Simulation summary

r2SCAN meta-GGA run on InLuO3 (space group P6_3cm, no. 185) finished: frequency of the highest polar LO mode = 645 cm⁻¹